Calculated properties

orthorhombic CaTi2SnO6 (#31) by GGA-PBEsol -> bulk modulus K 113 GPa
monoclinic YNi2B2 (#15) by r²SCAN -> E_form -0.59 eV per atom
monoclinic Zn2Si2SbP3 (#5) by r²SCAN -> E_form -0.26 eV per atom
rhombohedral Tb3Fe2Ni7 (#166) by r²SCAN (remark: 4f moments left out) -> magnetic moment 0.00 μ_B/atom